## amorphous In2O3, In atom (bonded to 5 O at 2.10 to 2.21 Å), defect-free, quenched sample 7
HSE06 on r2SCAN geometries results
remark: such values missed their lab check, which had only other elements; a learned potential made the glass
indium-115 quadrupolar coupling C_Q: -158 MHz

## amorphous InGaO_x (In/Ga = 1/1), In atom (bonded to 5 O and 1 H; to 6 O without the defect; 2.28 Å from the defect) at an O vacancy holding one H (charge +1; as H on metal; the missing O was bonded to 2 In and 1 Ga; nearest metals Ga at 1.7 Å, In at 2.2 Å, In at 2.3 Å, In at 3.6 Å and In at 3.7 Å)
LAK on r2SCAN geometries results
remark: such values missed their lab check, which had only other elements; a learned potential made the glass
indium-115 quadrupolar coupling C_Q: -274 MHz

## amorphous mixed oxide of indium, gallium and zinc in the atomic proportions 2:3:1, In atom (bonded to 5 O and 1 H; to 6 O without the defect; 2.23 Å from the defect) at an O vacancy holding one H (charge +1; as H on metal; the missing O was bonded to 2 In, 1 Ga and 1 Zn; nearest metals Ga at 2.1 Å, In at 2.2 Å, Zn at 2.3 Å, In at 2.9 Å and Ga at 3.5 Å)
LAK on r2SCAN geometries results
remark: such values missed their lab check, which had only other elements; a learned potential made the glass; the sign means little, as η is near 1
indium-115 quadrupolar coupling C_Q: -220 MHz

## amorphous InZnO_x (In/Zn = 1/2), In atom (bonded to 5 O and 1 H; to 6 O without the defect; 2.10 Å from the defect) at an O vacancy holding two H (charge +2; as one H on metal and a hydroxyl; the missing O was bonded to 1 In and 3 Zn; nearest metals Zn at 1.9 Å, Zn at 2.0 Å, In at 2.2 Å, Zn at 2.2 Å and Zn at 2.8 Å)
LAK on r2SCAN geometries results
remark: such values missed their lab check, which had only other elements; a learned potential made the glass
indium-115 quadrupolar coupling C_Q: 128 MHz

## amorphous In-Ga oxide (In:Ga = 2:1), In atom (bonded to 6 O and 1 H; to 6 O without the defect; 1.94 Å from the defect) at interstitial H (charge -1; as H on metal; nearest metals In at 1.9 Å, In at 1.9 Å, Ga at 2.6 Å, In at 3.2 Å and Ga at 3.3 Å)
LAK on r2SCAN geometries results
remark: such values missed their lab check, which had only other elements; a learned potential made the glass; usually not the lowest form at this charge; includes a lasting rearrangement of the glass
indium-115 quadrupolar coupling C_Q: -124 MHz

## amorphous InGaO_x (In/Ga = 1/2), In atom (bonded to 6 O at 2.10 to 2.33 Å), defect-free, quenched sample 4
HSE06 on r2SCAN geometries results
remark: such values missed their lab check, which had only other elements; a learned potential made the glass
indium-115 quadrupolar coupling C_Q: -162 MHz

## amorphous InGaO_x (In/Ga = 3/1), In atom (bonded to 6 O; 3.58 Å from the defect) at interstitial H (charge -1; as a hydroxyl; nearest metals Ga at 2.4 Å, In at 2.6 Å, In at 2.7 Å, In at 2.8 Å and In at 2.9 Å)
DFT (r2SCAN) results
remark: such values missed their lab check, which had only other elements; a learned potential made the glass; metals trap two of the electrons, and in HSE06 such forms are almost never as stable as charge +1; includes a lasting rearrangement of the glass
indium-115 quadrupolar coupling C_Q: 150 MHz
η (EFG): 0.66

## amorphous InZnO_x (In/Zn = 2/1), In atom (bonded to 6 O; 2.43 Å from the defect) at interstitial H (charge -1; as a hydroxyl; nearest metals In at 2.4 Å, In at 2.6 Å, Zn at 2.7 Å, Zn at 2.7 Å and In at 2.8 Å)
LAK on r2SCAN geometries results
remark: such values missed their lab check, which had only other elements; a learned potential made the glass; it may ionize in a larger cell; metals trap two of the electrons, and in HSE06 such forms are almost never as stable as charge +1
indium-115 quadrupolar coupling C_Q: 109 MHz

## amorphous mixed oxide of indium, gallium and zinc in the atomic proportions 1:4:1, In atom (bonded to 6 O; 3.50 Å from the defect) at interstitial H (charge -1; as H on metal; nearest metals In at 1.7 Å, Ga at 2.6 Å, In at 2.7 Å, Ga at 2.8 Å and Zn at 2.8 Å)
DFT (r2SCAN) results
remark: such values missed their lab check, which had only other elements; a learned potential made the glass; usually not the lowest form at this charge
indium-115 quadrupolar coupling C_Q: -174 MHz
η (EFG): 0.85

## amorphous In-Zn oxide (In:Zn = 1:3), In atom (bonded to 5 O; to 6 O without the defect; 2.75 Å from the defect) at two interstitial H from a split H2 (charge 0; as one H on metal and a hydroxyl; the metals nearest to either H are Zn at 1.6 Å, Zn at 1.7 Å, Zn at 2.5 Å, Zn at 2.5 Å and In at 2.7 Å)
DFT (r2SCAN) results
remark: such values missed their lab check, which had only other elements; a learned potential made the glass; includes a lasting rearrangement of the glass
indium-115 quadrupolar coupling C_Q: 231 MHz
η (EFG): 0.36

## amorphous InZnO_x (In/Zn = 5/1), In atom (bonded to 5 O at 2.10 to 2.23 Å), defect-free, quenched sample 3
DFT (r2SCAN) results
remark: such values missed their lab check, which had only other elements; a learned potential made the glass
indium-115 quadrupolar coupling C_Q: 139 MHz
η (EFG): 0.34

## amorphous InGaZnO4 generated with a cooling rate of 3 K/ps, In atom (bonded to 6 O; 2.61 Å from the defect) at interstitial H (charge -1; as a hydroxyl; nearest metals Zn at 2.5 Å, In at 2.6 Å, In at 2.7 Å, In at 2.7 Å and In at 2.7 Å)
LAK on r2SCAN geometries results
remark: such values missed their lab check, which had only other elements; a learned potential made the glass; metals trap two of the electrons, and in HSE06 such forms are almost never as stable as charge +1; includes a lasting rearrangement of the glass; the sign means little, as η is near 1
indium-115 quadrupolar coupling C_Q: -158 MHz